Computed values

rhombohedral TiSi3C4(11-23) slab (space group R3m)
functional: DFT (r2SCAN)
remark: may be polar
surface energy: 2.76 J/m²

monoclinic Cu2O(4 0 1) slab (space group C2/m)
functional: r²SCAN+U
surface energy: 0.60 J/m²

orthorhombic Hf3GeSi5(3 3 1) slab (space group Cmcm)
functional: DFT (r2SCAN)
surface energy: 1.53 J/m²

orthorhombic Nb4WCN4 (space group Amm2)
functional: DFT (r2SCAN)
shear modulus: 239 GPa
Young's modulus: 583 GPa

trigonal Tm2ZrN3 (space group P-3m1), H(i)
functional: DFT (r2SCAN)
remark: 4f moments left out
binding energy of one added H atom: -0.90 eV
volume that one added H atom takes up: 3.4 Å³
change of the cell's net moment with one H atom added: 0.00 μB

orthorhombic HfNb3Re2B4(1 2 0) slab (space group Amm2)
functional: DFT (r2SCAN)
surface energy: 3.44 J/m²

hexagonal HfReSi (space group P-62m)
functional: DFT (r2SCAN)
bulk modulus: 232 GPa

orthorhombic NiPd4Al (space group Cmmm), neutral v(Ni), nickel chemical potential at its upper limit
functional: DFT (r2SCAN)
formation energy: 0.60 eV

orthorhombic Ra2BaLaPd4 (space group Pmm2)
functional: DFT (r2SCAN)
bulk modulus: 42 GPa

monoclinic KBa23Co7O36(NO4) (space group C2)
functional: hybrid DFT (HSE06)
formation energy: -2.14 eV per atom

tetragonal MoIr5Pt3 (space group P42/mcm)
functional: DFT (r2SCAN)
formation energy: -0.16 eV per atom

ZnBe4Te5 (space group I-4), (130) surface
functional: DFT (r2SCAN)
surface energy: 0.57 J/m²

hexagonal RbAgIn2O4 (space group P63/mmc)
functional: DFT (r2SCAN)
net magnetic moment: 0.00 μB per atom

LaCuBi2 (space group P4/nmm)
functional: r²SCAN+rVV10
net magnetic moment: 0.00 μB per atom

Na2AcNiAl21O35 (space group P-1)
functional: DFT (r2SCAN)
net magnetic moment: 0.00 μB per atom

HfZrO4 (space group P2/c)
functional: hybrid DFT (HSE06)
calculated band gap: 6.12 eV

cubic BiCu3Ni4O12 (space group Im-3)
functional: r²SCAN+rVV10
volume: 9.2 Å³ per atom

rhombohedral YScZn2P2O2 (space group R3m)
functional: hybrid DFT (HSE06)
calculated least direct gap: 1.85 eV
calculated band gap with spin-orbit coupling: 1.73 eV
density: 4.76 g/cm³
energy above competing phases: 83 meV/atom

hexagonal Mg3AsN (space group P63/mmc)
functional: DFT (r2SCAN)
formation energy: -0.81 eV per atom

Pa2O4F (space group R-3m)
functional: DFT (r2SCAN)
largest atomic moment: 0.38 μB
magnetisation: 0.00 T
size of the spin polarisation at Fermi level: 0.00 %
lead of parallel spins over the best other order: -16 meV per magnetic atom

cubic RbAt (space group Pm-3m)
functional: r²SCAN+rVV10
bulk modulus: 14 GPa

MgCd2Te3 (space group Imm2), In on Cd's site
functional: derived from HSE06, and from the study of a defect (r²SCAN, against HSE06's band edges, with one trapped carrier's self-interaction removed)
formation energy of the ionised donor at the conduction-band bottom: 1.07 eV

trigonal BaSrSF2 (space group P3m1)
functional: r²SCAN+U, at the excited state's structure
depth of Ce³⁺'s 5d level below the conduction band: 0.84 eV

cubic W3Co2SiC(1 1 1) slab (space group Fd-3m)
functional: DFT (r2SCAN)
surface energy: 2.92 J/m²

monoclinic Al13O20 (space group C2/m), He(i)
functional: DFT (r2SCAN)
binding energy of one added He atom: -1.14 eV
volume that one added He atom takes up: 6.6 Å³

rhombohedral Zr3ON (space group R-3)
functional: DFT (r2SCAN)
volume: 14.4 Å³ per atom

monoclinic CsPd2As2 (space group C2/m)
functional: DFT (PBEsol)
net magnetic moment: 0.00 μB per atom

orthorhombic MgCr3N4(1 0 0) slab (space group Cmmm), slab: large
functional: RPBE
adsorption energy of H by RPBE: -0.39 eV
adsorption energy of Cl by RPBE: -1.16 eV
adsorption energy of H less that of Cl by RPBE: 0.77 eV

hexagonal HfTi2C2Bi(0001) slab (space group P63/mmc)
functional: DFT (r2SCAN)
work function: 4.84 eV

monoclinic Ba2GeTe4 (space group P21/m)
functional: r²SCAN+rVV10
volume: 37.9 Å³ per atom

B2 CsBr
functional: r²SCAN+rVV10
bulk modulus: 18 GPa
lab value: bulk modulus = 15.93 GPa (CsCl structure, 298 K, from single-crystal elastic constants)

tetragonal Cs2InAlO4 (space group I-4)
functional: DFT (r2SCAN)
formation energy: -2.20 eV per atom